DFT results

| crystal | symmetry | system | theory | K_0 [GPa] |
|---|---|---|---|---|
| SmYS2 | R-3m | - | r²SCAN | 99 |
| Na6MgCl8 | Fm-3m | - | r²SCAN | 24 |
| Sr3Cu2Sc2O5S2 | I4/mmm | - | r²SCAN | 100 |
| La2Co2Ag | Cmmm | - | r²SCAN | 57 |
| Ba3SnRuO7 | I4mm | - | r²SCAN | 128 |
| ZrIrBi | F-43m | - | r2SCAN+rVV10 | 151 |
| Ca4Al6O12S | I-43m | - | r²SCAN | 95 |
| BaGeSe3 | Cmce | - | r2SCAN+rVV10 | 36 |
| Li3Cr4O8 | R-3m | - | r2SCAN+U | 120 |
| A15 Ti3Pt | - | nonmagnetic calculation | r²SCAN | 169 |
| CaAl2S4 | Fddd | - | r²SCAN | 48 |
| NiFeO(PO4) | Pnma | - | r²SCAN | 152 |
| Ti2VO4 | C2221 | - | r2SCAN+U | 167 |
| Ca2Fe7O11 | C2/m | - | r2SCAN+U | 167 |
| Zr2NiAl3 | R-3m | - | r²SCAN | 131 |
| C15H14ON2 | P-1 | - | r2SCAN+D4 | 12 |